Relaxed structures from a DFT study of Au on Ti's site in SrTiO3 (I4/mcm)

They can include metastable forms, forms that only their symmetry keeps from distorting, and reference structures, such as a clean host or a free molecule. Many lattices were held, and may come from another functional. Learned potentials proposed many of the starting structures, and made any amorphous part.

A supercell with the defect (1 Au, 162 O, 54 Sr and 53 Ti atoms, charge -3), relaxed in r2SCAN:
270
Lattice="16.5534 0 0.0001 -8.2767 -13.7946 -3.913 8.2766 8.2766 -11.7385" pbc="T T T"
O 0.038 -5.47 -13.684
Sr 2.766 -5.506 -13.707
Sr 8.276 -5.519 -13.711
O 11.073 -5.469 -13.679
Sr 13.797 -5.51 -13.699
O 2.658 -2.772 -13.667
Sr 5.529 -2.758 -13.711
O 8.23 -2.805 -13.664
Sr 11.034 -2.755 -13.703
O 13.751 -2.779 -13.682
Sr 16.558 -2.753 -13.704
Sr 8.269 0.008 -13.698
Sr 13.801 -0.001 -13.707
O 16.574 0.03 -13.672
Sr 19.312 0.007 -13.694
O 5.559 0.063 -13.691
O 11.096 0.077 -13.666
O 5.6 -5.453 -13.635
O -1.332 -6.94 -11.804
O 4.186 -6.939 -11.812
O 9.707 -6.928 -11.769
Ti 5.53 -5.526 -11.776
Ti 2.766 -2.757 -11.76
Ti 8.263 -2.751 -11.758
O 4.19 -1.437 -11.817
O 9.723 -1.43 -11.782
O 15.225 -1.431 -11.766
O 6.968 -1.303 -11.756
Ti 11.041 0.005 -11.76
Ti 13.795 2.764 -11.751
O 9.687 4.079 -11.779
O 15.218 4.092 -11.773
O 20.743 4.094 -11.791
Ti 11.036 5.527 -11.751
Ti 16.568 5.51 -11.794
O 15.15 6.84 -11.756
Ti 13.792 -8.261 -11.727
O 1.428 -6.822 -11.713
O 6.947 -6.823 -11.692
O 12.465 -6.822 -11.727
Ti 0.003 -5.509 -11.748
Ti 11.031 -5.501 -11.737
O 4.057 -4.187 -11.725
O 9.587 -4.186 -11.716
O 15.099 -4.189 -11.732
O 1.298 -4.067 -11.661
O 12.344 -4.059 -11.681
Ti 13.795 -2.753 -11.745
O 12.476 -1.304 -11.724
O 17.977 -1.305 -11.702
Ti 5.515 0.015 -11.734
Ti 16.563 0.004 -11.749
O 4.073 1.33 -11.719
O 9.587 1.326 -11.718
O 15.103 1.332 -11.736
O 17.869 1.439 -11.688
Ti 8.278 2.77 -11.745
Ti 19.301 2.786 -11.716
O 6.94 4.198 -11.73
O 12.449 4.189 -11.682
Ti 22.08 5.534 -11.734
O 9.593 6.853 -11.723
O 20.645 6.863 -11.731
O 23.4 6.948 -11.672
O 17.892 6.953 -11.658
O 6.827 -4.053 -11.623
O 6.828 1.445 -11.643
O 12.354 1.449 -11.642
O 17.993 4.185 -11.636
O 12.356 6.922 -11.593
Sr -0.003 -8.261 -9.78
Sr 5.524 -8.278 -9.799
Sr 11.035 -8.272 -9.782
O -2.724 -8.199 -9.783
O 2.83 -8.195 -9.773
O 8.297 -8.219 -9.766
O -0.072 -5.556 -9.777
O 5.445 -5.557 -9.76
Sr 2.755 -5.508 -9.79
Sr 8.275 -5.513 -9.784
O 10.994 -5.519 -9.772
Sr 13.79 -5.506 -9.773
Sr 5.502 -2.762 -9.791
Sr 11.025 -2.752 -9.779
O 2.789 -2.705 -9.778
O 8.309 -2.682 -9.754
O 13.82 -2.719 -9.773
Sr 16.552 -2.747 -9.786
O 5.475 -0.094 -9.816
Sr 2.759 0.007 -9.786
Sr 8.281 0.008 -9.802
O 10.994 -0.034 -9.773
Sr 13.813 0.01 -9.795
O 16.497 -0.005 -9.767
Sr 5.515 2.782 -9.792
O 8.326 2.839 -9.771
Sr 11.031 2.776 -9.79
O 13.853 2.812 -9.762
Sr 16.569 2.776 -9.787
O 19.296 2.856 -9.794
Sr 8.274 5.532 -9.786
O 10.934 5.469 -9.753
Sr 13.811 5.524 -9.802
Sr 19.308 5.527 -9.777
O 22.021 5.491 -9.776
O 16.494 5.505 -9.75
O 4.121 1.452 -8.086
O -4.161 -9.584 -7.886
O 1.408 -9.589 -7.907
O 6.875 -9.629 -7.858
Ti 8.296 -8.295 -7.852
Ti 5.514 -5.573 -7.868
O 1.353 -4.122 -7.914
O 6.884 -4.122 -7.866
O 12.403 -4.109 -7.857
Ti 5.527 0.005 -7.851
Ti 11.085 0.012 -7.866
O 6.952 1.349 -7.937
O 12.449 1.37 -7.889
O 17.937 1.378 -7.866
Ti 16.574 5.514 -7.852
O 4.134 -9.644 -7.8
O 9.615 -9.613 -7.817
O -1.34 -9.545 -7.836
Ti -2.748 -8.27 -7.808
Ti 2.754 -8.299 -7.85
O 1.374 -6.865 -7.812
O 6.885 -6.875 -7.822
O 9.64 -6.861 -7.773
O 12.411 -6.854 -7.832
Ti 0.005 -5.515 -7.835
Ti 11.043 -5.521 -7.818
O 4.112 -4.142 -7.816
O 9.647 -4.103 -7.791
O 15.171 -4.098 -7.813
Ti 2.753 -2.758 -7.846
Ti 8.272 -2.754 -7.83
Ti 13.804 -2.757 -7.83
O 1.353 -1.375 -7.817
O 4.117 -1.385 -7.77
O 6.863 -1.367 -7.777
O 12.406 -1.369 -7.825
O 9.648 -1.344 -7.76
O 15.148 -1.342 -7.775
Ti 16.567 0.009 -7.828
O 9.706 1.441 -7.828
O 15.192 1.429 -7.795
Ti 19.346 2.74 -7.84
Ti 8.267 2.778 -7.84
Ti 13.812 2.774 -7.844
O 6.845 4.109 -7.812
O 12.361 4.109 -7.82
O 17.874 4.124 -7.81
O 20.638 4.208 -7.767
Ti 11.037 5.524 -7.845
O 4.136 -6.885 -7.733
O -1.412 -6.833 -7.749
O 9.602 4.207 -7.725
O 15.117 4.2 -7.746
O 5.15 0.461 -6.094
Sr 5.474 -2.958 -5.995
Sr 8.504 0.061 -5.998
Sr -2.78 -11.143 -5.921
Sr 2.778 -11.034 -5.877
O 5.548 -10.992 -5.852
Sr 8.299 -11.035 -5.883
O -2.822 -8.302 -5.864
Sr -0.001 -8.266 -5.878
Sr 5.525 -8.281 -5.875
Sr 11.042 -8.279 -5.875
O 0.032 -5.458 -5.863
Sr 2.751 -5.541 -5.878
O 5.555 -5.506 -5.852
Sr 8.282 -5.53 -5.874
O 11.08 -5.499 -5.867
Sr 13.794 -5.51 -5.861
Sr -0.006 -2.755 -5.874
O 2.655 -2.843 -5.879
Sr 11.049 -2.76 -5.871
O 13.748 -2.772 -5.86
Sr 13.804 0.011 -5.871
O 16.559 0.042 -5.86
O 11.102 0.064 -5.867
O 8.234 2.72 -5.874
O 13.733 2.743 -5.855
O 19.288 2.725 -5.893
Sr 11.049 2.779 -5.88
Sr 16.575 2.76 -5.876
O -5.537 -10.94 -5.827
O 0.155 -10.887 -5.82
O 2.699 -8.312 -5.844
O 8.224 -8.276 -5.849
O 8.203 -2.761 -5.841
Sr 2.776 -0.015 -5.809
Sr 5.534 2.805 -5.789
Au 6.038 -0.474 -4.594
O -6.875 -12.447 -3.955
O -1.316 -12.428 -3.953
O 4.177 -12.45 -3.952
O -1.385 -6.914 -3.979
O 9.667 -4.163 -3.958
O 9.663 -1.364 -3.994
O 15.104 -1.336 -3.951
Ti 2.75 -13.789 -3.915
O 1.43 -12.362 -3.885
O 6.926 -12.374 -3.891
Ti -5.497 -11.037 -3.927
Ti 0.006 -11.016 -3.936
Ti 5.529 -11.037 -3.924
O -1.412 -9.676 -3.894
O 4.099 -9.685 -3.896
O 9.597 -9.675 -3.878
O 6.857 -9.625 -3.857
Ti -2.76 -8.27 -3.912
Ti 2.756 -8.281 -3.926
Ti 8.289 -8.287 -3.926
O 1.378 -6.888 -3.9
O 4.15 -6.923 -3.95
O 6.895 -6.89 -3.863
O 9.666 -6.915 -3.94
O 12.424 -6.877 -3.896
Ti 0.011 -5.509 -3.917
Ti 5.53 -5.53 -3.922
Ti 11.038 -5.507 -3.905
O 4.106 -4.177 -3.923
O 6.893 -4.158 -3.869
O -1.405 -4.133 -3.903
O 12.405 -4.13 -3.86
Ti 2.77 -2.77 -3.944
Ti 8.287 -2.764 -3.925
Ti 13.802 -2.748 -3.911
O 1.253 -1.433 -3.902
O 3.899 -1.414 -3.888
O 12.386 -1.387 -3.89
Ti 11.048 -0.002 -3.912
Ti 16.565 -0.008 -3.917
O 9.704 1.42 -3.917
O 15.166 1.41 -3.907
O 17.896 1.386 -3.866
Ti 2.804 2.727 -3.931
Ti 8.28 2.747 -3.926
Ti 13.809 2.752 -3.924
O -4.125 -12.344 -3.807
O -4.19 -9.609 -3.825
O 1.359 -9.608 -3.755
O 1.318 -4.172 -3.805
O 12.435 1.375 -3.836
O 4.051 1.506 -3.815
O 6.966 1.594 -3.681
O 7.053 -1.54 -3.277
Sr 2.869 0.003 -2.053
Sr -2.76 -5.512 -1.956
Sr 2.757 -5.513 -1.966
Sr 8.283 -5.522 -1.966
Sr 0.011 -2.759 -1.96
Sr 11.062 -2.765 -1.954
Sr 5.44 -2.733 -1.967
Sr 13.803 0.005 -1.956
Sr 8.261 0.068 -1.962
O -0.083 -5.581 -1.937
O 5.445 -5.533 -1.935
O 10.979 -5.524 -1.947
O 8.52 -2.911 -1.893
O 2.756 -2.771 -1.907
O 13.827 -2.715 -1.946
O 10.986 -0.023 -1.944
O 16.483 -0.018 -1.945
O 5.373 0.019 -1.795
Ti 5.529 -0.011 -0.055
Ti 0.024 0.01 -0.018
